Simulation summary

Within r2SCAN on HSE06 geometries, Si-site Sc paired with O in an interstitial position (Sc_Si–Oᵢ) in 4H-SiC (4H polytype, charge +1, spin 1, on the quasi-cubic site of Si, about C1 symmetry, nucleus: C with 1 O at 1.37 Å, 2 Si at 1.83 Å and 1 Sc at 2.48 Å, with the most spin) (remark: the ground state is unsure; in a test radical the isotropic part was over 25% off the all-electron value) is found to have an isotropic ¹³C hyperfine coupling a of 62.7 MHz and an axial ¹³C hyperfine coupling b (A∥ = a + 2b) of 31.1 MHz.

Within optB88-vdW//rev-vdW-DF2, the reaction Ru(cymene)(chd)* → Ru(cyclo[C(CH(CH2)(CH3))CHCHC(CH3)CHCH])(chd)* + H* on Ru(10-15) precovered with 11.8 H per nm² (1.69 nm² cell, chd: 1,3-cyclohexadiene, cymene: p-cymene) (remark: the same calculation in rev-vdW-DF2 missed its lab check on clean surfaces' barriers; an adsorbate's ring lies on the surface, and has nearly left its metal; an adsorbed state may be short-lived; it may split as it lands; the barrier may be far too high, as the path may not begin at the reactant's lowest pose) is found to have an activation barrier from the adsorbed reactant of 1.20 eV.

MoF6 adsorbed on Mo(321) precovered with 7.2 CO per nm² (1.11 nm² cell) was studied in r2SCAN+rVV10//rev-vdW-DF2 (remark: a rough estimate, and no saddle; the path's top lies elsewhere), where its energy to press the molecule through the layer, relative to the gas equals 0.14 eV.

Within PBEsol ΔSCF on r2SCAN+rVV10 geometries, an O atom (bonded to H and C, and to Ir of the surface; donating an H bond to O) of intact adsorbed tBuOH on (111) surface of iridium with 25% of its fcc hollows occupied by oxygen in a 2×2 superstructure (coverage = 0.98/nm2) (remark: its lab check passed, but had no case like this) is found to have a core-level O 1s binding energy (from the Fermi level, calibrated to one measured line) of 532.33 eV.

Within ωB97M-V/SMD//B3LYP-D4 with no outer waters, the complexation equilibrium VO(H₃SiO₄)(OH)(H₂O)₃⁺ + H₄SiO₄ = VO(H₃SiO₄)₂(H₂O)₃⁺ + H₂O in aqueous medium (ligand, in any protonation state: silicate) (remark: not checked against measurements, and ωB97M-V/SMD's mean absolute error on binding constants is 9.3 log units) is found to have a log10 of the equilibrium constant at 25 °C of -0.9 and a standard Gibbs energy of reaction at 25 °C of 5.2 kJ/mol.

Within r2SCAN, Al-site B paired with Al-site Sc (B_Al–Sc_Al) in wurtzite AlN (charge 0, C1 symmetry, local vibrational mode: the 2nd highest of 2, mostly of atoms other than the defect's B, in a phonon gap) is found to have a share of the mode's kinetic energy (on a nearby Sc) of 0.03.

a near-interface V_Ge for HfO₂/SiO₂ on Si₀.₇₅Ge₀.₂₅(001) with the in-plane lattice constant of Si (4.5 Å into the Si₀.₇₅Ge₀.₂₅ from interface 4, the lower (001) face of Si₀.₇₅Ge₀.₂₅ against SiO₂, site bonded to 1 Ge + 3 Si) was studied in HSE06 (remark: one site in one model; a nearby site is lower; a lower state of another sort isn't counted; not converged with the cell's size; this method missed its lab check), where its transition level above valence band of Si0.75Ge0.25 (-1/-2) equals 0.59 eV, its transition level below conduction band of Si0.75Ge0.25 (-1/-2) equals 0.32 eV, its transition level above valence band of amorphous HfO2 (-1/-2) equals 4.08 eV, its transition level below conduction band of amorphous HfO2 (-1/-2) equals 1.48 eV, its transition level above valence band of amorphous SiO2 (-1/-2) equals 4.64 eV and its transition level below conduction band of amorphous SiO2 (-1/-2) equals 2.83 eV.

Within r2SCAN+rVV10, β-Si₃N₄(0001) with 6.0 OH and 6.0 NH per nm², after adsorbing 2.7 HCl per nm² (1.50 nm² supercell) (remark: a rebuilt layer, which a real surface needn't reach; from a provisional projection; the starting surface has a lower form) is found to have a mean ICOHP of the intact back bonds to Si before the modification (surface N bonded to 1 H of the added atoms) of -8.25 eV and a mean ICOHP of the intact back bonds to Si after the modification (surface N bonded to 1 H of the added atoms) of -8.70 eV.

Within PBEsol ΔSCF on r2SCAN+rVV10 geometries, a Cl atom (in AlCl2; bonded to Al, and to Ga of the surface; accepting an H bond from O) of the adsorbed product of the step O-H* + AlCl3 → O-AlCl2* + HCl on hydroxylated β-Ga₂O₃(010) surface with 5.8 terminal and 5.8 bridging OH groups per nm² (coverage = 0.73/nm2) (remark: its lab check passed, but had no case like this; the product may have lower forms) is found to have a core-level Cl 2p3/2 binding energy (from the vacuum level of the adsorbate-free surface, calibrated to one measured line) of 203.98 eV.

Within rev-vdW-DF2, the reaction AlCpI2* → AlI2* + (Cp)* on Al/Cu-terminated θ-CuAl2(101) (remark: this method missed its lab check) is found to have an activation barrier from the adsorbed reactant of 0.57 eV and an energy of the transition state relative to the gas-phase reactant of -1.39 eV.

Al-P bond breaking by HCl(aq) in AlP modeled as an AlCl₂(H₂O)-PH₂ cluster (reactants plus 3 explicit H2O, preformed etchant complex conc. 1 M, incoming group attaches to the metal first) was studied in PBE0-D3(BJ)/SMD//B3LYP-D4 (remark: this method missed its lab check; includes the metal's uptake of water; the metal may hold too few waters), where its Gibbs energy of the reactant complex relative to the separated reactants (25 °C) equals -3.0 kJ/mol, its Gibbs energy of the first transition state relative to the separated reactants (H transfer, 25 °C) equals 6.0 kJ/mol, its Gibbs energy of the first intermediate relative to the separated reactants (with the bond whole and no new group other than water on the metal, 25 °C) equals -85.9 kJ/mol, its Gibbs energy of the second transition state relative to the separated reactants (Al-Cl forms, 25 °C) equals -35.4 kJ/mol, its Gibbs energy of the second intermediate relative to the separated reactants (with the bond whole and a new group other than water on the metal, 25 °C) equals -63.6 kJ/mol and its Gibbs energy of the third transition state relative to the separated reactants (Al-P breaks, 25 °C) equals -57.8 kJ/mol.

Within HSE06 on r2SCAN geometries, an O atom (bonded to 3 In at 2.10 to 2.16 Å) in amorphous ternary oxide containing indium and zinc in a mole ratio of 1 to 1 (quenched, defect-free, sample ID 6) (remark: such values missed their lab check; a learned potential made the glass) is found to have a quadrupole coupling C_Q of ¹⁷O of 2.45 MHz.

gaseous CuEt (name: ethylcopper) was studied in binary-encounter-Bethe (BEB) theory on G0W0 levels//ωB97X-D3(BJ) (remark: not checked against measurements), where its total electron-impact ionization cross section at 70 eV equals 10.4 Å², its total electron-impact ionization cross section at 100 eV equals 10.5 Å², its total electron-impact ionization cross section at 200 eV equals 9.06 Å², its total electron-impact ionization cross section at 500 eV equals 5.92 Å² and its total electron-impact ionization cross section at 1000 eV equals 3.80 Å².

The reaction C=C + HBr → C(Br)-CH of one molecule with one C=C bond in a-C:H network whose H atomic fraction is 36% (represented by C₉₆H₅₄) (at a typical 1.32 Å C=C bond, attacked C bonded to 3 C, the other C bonded to 3 C at 116° and 126° to the bond) was studied in r2SCAN on r2SCAN+rVV10 geometries (remark: the same calculation in r2SCAN+rVV10 missed its lab check on reaction energies; the glass is a bond-switching model), where its reaction energy (from the free gas and the empty glass, negative if favourable) equals 2.20 eV.

O in an interstitial position (Oᵢ) in tantalum nitride (Ta₄N₅) [I4/m] (lowest-energy site, O coordinated by 3 Ta and 4 N) was studied in r2SCAN, where its Bader charge of O equals -1.07 e and its Bader volume of O equals 9.0 Å³.

A surface Hf atom (bonded to 4 F and 4 O; 2.2 Å below the adsorbate-free surface's top heavy atom) beside intact adsorbed SiHMe3 on fluorinated monoclinic HfO2(-111), with 18.3 F per nm² (coverage 0.76 per nm²) was studied in HSE06 ΔSCF on r2SCAN+rVV10 geometries (remark: its lab check passed, but had no case like this; the surface is metastable, as it has a lower form; its calibration, in a metal, may not carry over; a bond of the surface opens; less sure for a transition metal in a compound), where its core-level Hf 4f7/2 binding energy (from the vacuum level of the adsorbate-free surface, calibrated to one measured line) equals 24.91 eV.

Within RPBE on rescaled rev-vdW-DF2 geometries, O migration toward the surface in the Ru/Si-terminated CsCl-type RuSi(110) slab (the most weakly bound atom of an adsorbed layer of 5.5 O atoms/nm² (4 per cell), with the others left on the surface, from its most stable site 2.15 to 4.3 Å deep to that on the surface) (remark: not checked against measurements; the layer reconstructs the surface, and other reconstructions may be lower; not the effective barrier, as the route passes a lower minimum that would trap the atom) is found to have an energy of the saddle point relative to the starting site (without zero-point energy) of 0.40 eV.

Within HSE06, In-site Mg paired with In-site Zn (Mg_In–Zn_In) in bixbyite In₂O₃ (charge -1, spin 1/2, on the In site with 6 O at a mean 2.18 Å and the In site with 6 O at a mean 2.19 Å, about C1 symmetry, nucleus: In with 6 O at 2.13 to 2.25 Å, 4.8 Å from the atom with the most spin) (remark: this charge is never the stable one; the isotropic part lacks core polarization) is found to have a principal ¹¹⁵In hyperfine value (smallest in size) of -19.7 MHz, a principal ¹¹⁵In hyperfine value (middle in size) of -23.3 MHz and a principal ¹¹⁵In hyperfine value (largest in size) of -23.4 MHz.

Within r2SCAN, vacancy-assisted vanadium migration in tantalum nitride (Ta₂N) [P3̄1m] (substitutional on the Ta site, paired with V_Ta) is found to have a Bader charge of V (at the transition state) of 0.90 e, a magnetic moment of V (at the transition state) of 0 μB, a relaxation volume (at the transition state) of -4.9 Å³, a shortest V-N distance (at the transition state) of 2.06 Å and a shortest V-Ta distance (at the transition state) of 2.57 Å.

Within LDA, a parallel GaSe bilayer along the AbbA BccB → AbbA CaaC sliding path (1 GPa out-of-plane compression, bottom-to-top site notation, anions capitalized) (remark: not checked against measurements) is found to have a lattice constant (fixed at the lone layer's) of 3.706 Å, a change in the electrostatic potential step (vacuum above minus below) of 82.5 mV, a switchable 2D polarization (half the magnitude of the change in the vertical dipole per area) of 0.365 pC/m, a sliding barrier of 24.52 meV per unit cell, a sliding barrier per area of 2.061 meV/Å² and a peak interlayer shear stress of 489 MPa.

An ordered monolayer of the carboxylic acid C19H38O2 (R-COOH → RCOO* + H*, R = octadecyl, H* on a surface anion) on clean RuO₂(110) (Γ = 5.1 molecules nm⁻², 2/cell) was studied in r2SCAN+rVV10 on rev-vdW-DF2 geometries (remark: this kind of calculation missed its lab check; r2SCAN+rVV10's magnetism here may be an artefact; such changes were mostly too negative; not every molecule is bonded to the surface; protons moved, so the layer isn't quite the equation's product; without spin, though the layer may be magnetic), where its change in work function on coating equals -1.11 eV.

A loss peak (mostly the C-H stretch of CH bonded to three C) in the infrared difference spectrum (after less before, reacting groups only, field normal to the surface, 20 cm-1 line width) of the step C-H* + Hf(NMe2)4 → C-Hf(NMe2)3* + HNMe2 on diamond(111) with each topmost C atom bonded to one H atom (0.9 nm² surface cell) was studied in r2SCAN+rVV10 (remark: the product may have lower forms), where its harmonic wavenumber equals 2929 cm-1.

Zn-site W (W_Zn) in magnesium zinc selenide (MgZnSe₂) [P4̄m2] (ordered alloy, chemical potentials referenced to the elemental phases) was studied in rev-vdW-DF2 with HSE06 band edges (remark: not checked against measurements), where its formation energy with Fermi level in mid gap equals 4.33 eV and its most stable charge with Fermi level in mid gap equals 2 e.

a lone platinum adatom at a close-packed Pt(100) step was studied in transition-state theory on PBEsol with r2SCAN+rVV10's prefactor (remark: the same calculation in r2SCAN+rVV10 missed its lab check on barriers), where its rate per path of descending the step by a hop (25 °C) equals 4.6e-10 s⁻¹, its rate per path of descending the step by a hop (100 °C) equals 1.1e-05 s⁻¹, its rate per path of descending the step by a hop (250 °C) equals 1.0 s⁻¹ and its rate per path of descending the step by a hop (400 °C) equals 570 s⁻¹.